formula  system  method  remark  result
OH- and H-covered (10-10) face of GaN (one OH on each topmost gallium, one H on each topmost nitrogen)  etch step *Ga + *OH + HF(g) + HF(g) → *Ga-F + HF(g) + H2O(g) (HF turning OH into H2O, with a second HF as the proton's relay), 0.99 nm² surface cell  r²SCAN+rVV10  not checked against measurements; a higher saddle may lie on the way; the saddle covers only a later part of the step; the saddle covers only part of the step  reverse barrier (from the adsorbed products) 0.09 eV
undercoordinated Si atom with three Si neighbours near the interface of a HfO2/SiO2 stack on Si(001)  0.6 Å into the Si from interface 4, the lower (001) face of Si against SiO2, total charge 0, reaction: Si-H + H2O → Si-OH + H2  hybrid DFT (HSE06)  one path at one site in one model; an end point may not be fully relaxed; more than one step, with one saddle converged; the products have a lower arrangement; not checked against measurements  reverse barrier 1.71 eV
Si(111), with one F on each top Si atom  etch step (*Si)SiF3 + F2(g) → *SiF + SiF4(g) (F2 breaking the last Si-Si back bond; once the site has reacted with 2 F2), 1.15 nm² cell  r²SCAN+rVV10  this method missed its lab check on barriers; a higher saddle may lie on the way; a lower path may exist; an adsorbed atom starts beneath the surface; other bonds change too; the etchant has already bound at the start; the saddle covers only part of the step; the saddle may be that of another motion  reverse barrier (from the adsorbed products) 7.31 eV
a regular Si-O bond near the interface of SiO2 on Si0.75Ge0.25(001) strained to Si  0.6 Å into the Si0.75Ge0.25 from interface 1, total charge 0, reaction: Si-O + H2 → Si-H + H-O  hybrid DFT (HSE06)  one path at one site in one model; not checked against measurements  reverse barrier 0.68 eV
2×1-reconstructed clean Si(001) surface at −1.5% biaxial in-plane strain  reaction In (second layer) + Si (top layer) → In (top layer) + Si (second layer) (direct exchange between the top two layers; the two bonded atoms swap places directly, with no adatom or vacancy to help), 2.29 nm² surface cell  RPBE//r²SCAN+rVV10  not checked against measurements; its electronic state is in doubt; the surface rearranged as it relaxed  reverse barrier 1.37 eV
bare monoclinic HfO2(001)  etch step *Hf + *OH + HBr(g) → *Hf-Br + H2O(g) (HBr turning OH into H2O; once the site has reacted with 1 HBr), 1.06 nm² cell  rev-vdW-DF2//r²SCAN+rVV10  not checked against measurements; a higher saddle may lie on the way; a lower path may exist; the reference surface relaxed to a lower form; the saddle covers only a later part of the step; the saddle covers only part of the step; the surface is metastable, as it has a lower form  reverse barrier (from the adsorbed products) 0.32 eV
OH-covered SiO2 (0001) surface (α-quartz model) with 9.7 silanediol-type hydroxyls per nm², counted as OH  etch step (*O)2SiF2 + HF(g) + HF(g) → (*O)SiF3 + *OH + HF(g) (HF breaking the Si-O back bond, with a second HF as the proton's relay), 1.44 nm² surface cell  ωB97M-V//r²SCAN+rVV10 with a CCSD(T) cluster correction  r2SCAN+rVV10 missed its lab check on barriers; a higher saddle may lie on the way; the saddle covers only a later part of the step; the saddle covers only part of the step  reverse barrier (from the adsorbed products) 0.79 eV
H-covered Si0.5Ge0.5(100) surface (2×1, 1 H on each dimer atom)  etch step (*Si)Ge(OH)3 + H2O(g) → *SiH + Ge(OH)4(g) (H2O breaking the last Ge-Si back bond; once the site has reacted with 2 H2O), surface Ge with pre-reaction bonds to O of 1.78, 1.79 and 1.80 Å and to Si of 2.39 Å, of which the 2.39 Å one breaks, lateral cell area 1.22 nm²  RPBE//r²SCAN+rVV10  r2SCAN+rVV10 missed its lab check on barriers; a higher saddle may lie on the way; may include the relief of strain in an etched pit; one random arrangement of the alloy; the saddle covers only part of the step  reverse barrier (from the adsorbed products) 1.88 eV
a Si dangling bond (backed by two N and one O) near the interface of Si4O5N2 on Si(001)  4.1 Å into the amorphous Si4O5N2 from interface 1, total charge 0, reaction: Si• + NH3 → Si-NH2 + H  DFT (r2SCAN)  one path at one site in one model; the bonds that change differ from those named; not checked against measurements  reverse barrier 0.14 eV
V_O near the a-SiO2/a-InGaZnO4 interface, model 2  0.5 Å into the amorphous InGaZnO4 from interface 1, total charge +2, reaction: H in the O vacancy + H on a nearby anion → the vacancy + H2  HISS  one path at one site in one model; an end point may not be fully relaxed; not checked against measurements  reverse barrier 0.88 eV
a Si dangling bond (backed by two C and one N) near the interface of nitrided SiO2 on 4H-SiC(11-20)  0.6 Å into the 4H-SiC from interface 1, total charge 0, reaction: Si-H → bare Si + H on a nearby anion  RPBE  one path at one site in one model; the products have a lower arrangement; the same calculation in HSE06 missed its lab check  reverse barrier 0.60 eV; reaction energy (final less initial state) 2.05 eV
Si dangling bond back-bonded to three N atoms near the interface of Si3N4 on the polar faces of GaN  1.0 Å into the amorphous Si3N4 from interface 2, the N face, (000-1), of GaN against Si3N4, total charge 0, reaction: Si• + H2 → Si-H + H  hybrid DFT (HSE06)  one path at one site in one model; the products have a lower arrangement; not checked against measurements  reverse barrier 0.12 eV; reaction energy (final less initial state) 0.45 eV
regular O atom near the a-Al2O3/a-InGaZnO4 interface  6.6 Å into the amorphous InGaZnO4 from interface 2, total charge +1, reaction: O-H → H on another O, sought towards the channel's middle  DFT (r2SCAN)  one path at one site in one model; may include a change elsewhere in the stack; the products have a lower arrangement; not checked against measurements  reverse barrier 0.59 eV; reaction energy (final less initial state) 0.65 eV
β-Si3N4(10-10) with 4.5 × 10¹⁴ NH2/cm² and 4.5 × 10¹⁴ NH/cm²  etch step (*N)3Si(NH2) + HF(g) + HF(g) → (*N)2SiF(NH2) + *NH + HF(g) (HF breaking the Si-N back bond, with a second HF as the proton's relay), 1.32 nm² surface cell  HSE06-D3(BJ)//r²SCAN+rVV10 with a CCSD(T) cluster correction  r2SCAN+rVV10 missed its lab check on barriers; a higher saddle may lie on the way; a lower path may exist; the saddle covers only a later part of the step; the saddle covers only part of the step  reverse barrier (from the adsorbed products) 1.65 eV
Co(0001) with 4.8 Br per nm² on its terrace  etch step *CoBr + *Br → CoBr2(g) (the Co is an adatom, and takes Br from the terrace), 0.84 nm² cell  rev-vdW-DF2//r²SCAN+rVV10  not checked against measurements; the product is barely a minimum  reverse barrier (from the adsorbed products) -0.01 eV
O-vacancy defect near the interface between Al2O3 and GaN(0001)  1.1 Å into the amorphous Al2O3 from interface 2, the N face, (000-1), of GaN against Al2O3, total charge 0, reaction: among the atoms of the O vacancy + H2, a step that breaks O-Al, Al-O, Al-Al, Al-H and O-H and forms Al-O, Al-H, Al-H, Al-O, Al-H, Al-O and Al-H  HISS  one path at one site in one model; a more direct path may be much lower; not checked against measurements  reverse barrier 2.54 eV
adsorbate-free Si0.75Ge0.25(001)-(2×1) with its in-plane lattice constrained to that of Si (−1.0%)  reaction GeH4(g) → GeH3* + H* (dissociative adsorption; GeH3 goes to the Ge atom and H to the Si atom) at the two atoms of one dimer (bare Si and bare Ge), 2.36 nm² surface cell  RPBE//r²SCAN+rVV10  r2SCAN+rVV10 missed its lab check on barriers; one random arrangement of the alloy; other bonds change too; the product isn't quite the equation's  reverse barrier 1.63 eV
dangling bond on a silicon atom with two Si and one O nearest neighbors, in the vicinity of the Al2O3/Si(001) interface  0.6 Å into the Si from interface 1, the upper (001) face of Si against Al2O3, total charge 0, reaction: Si• + NH3 → Si-NH2 + H  r²SCAN+rVV10  one path at one site in one model; the bonds that change differ from those named; the released atom ends up bonded, not free; not checked against measurements  reverse barrier 0.26 eV
AsGaIn≡As• centre near the interface of Al2O3 on As-terminated In0.5Ga0.5As(001)  1.4 Å into the In0.5Ga0.5As from interface 2, the lower As-terminated (001) face of In0.5Ga0.5As against Al2O3, total charge 0, reaction: among the atoms of As• + HF, a step that breaks As-H and forms As-H  RPBE  one path at one site in one model; a more direct path may be much lower; more than one step, with one saddle converged; the products have a lower arrangement; not checked against measurements  reverse barrier 1.85 eV
adsorbate-free wurtzite-type ZnO(10-10)  etch step COF2(g) → COF (on 1 O and 1 Zn) + F (on 2 Zn) (COF2 breaking its C-F bond), 1.34 nm² surface cell  RPBE//r²SCAN+rVV10  not checked against measurements; the path starts from an adduct; the saddle covers only a later part of the step; the saddle covers only part of the step  reverse barrier 1.34 eV
W(110) with 8.0 F/nm² on the terrace  etch step *WOF + *F → WOF2(g) (the W is an adatom, and takes F from the terrace), 1.13 nm² surface cell  rev-vdW-DF2//r²SCAN+rVV10  not checked against measurements; a higher saddle may lie on the way; other bonds change too; the product is barely a minimum; the saddle may be that of another motion  reverse barrier (from the adsorbed products) 0.00 eV
hydrogen-passivated Ge(100)-2×1 surface with one hydrogen atom on each dimer atom  etch step (*Ge)GeF3 + HF(g) + H2O(g) → *GeH + GeF4(g) + H2O(g) (HF breaking the last Ge-Ge back bond, with H2O as the proton's relay; once the site has reacted with 2 HF), 1.28 nm² surface cell  HSE06-D3(BJ)//r²SCAN+rVV10 with a ωB97M-V cluster correction  r2SCAN+rVV10 missed its lab check on barriers; may include the relief of strain in an etched pit  reverse barrier (from the adsorbed products) 1.39 eV
near-interface oxygen vacancy in a-HfO2/a-InGa3Zn2O8  0.2 Å into the amorphous HfO2 from interface 1, total charge 0, reaction: the O vacancy + H2 → 2 H on its cations  hybrid DFT (HSE06)  one path at one site in one model; may include a change elsewhere in the stack; the products have a lower arrangement; not checked against measurements  reverse barrier 0.91 eV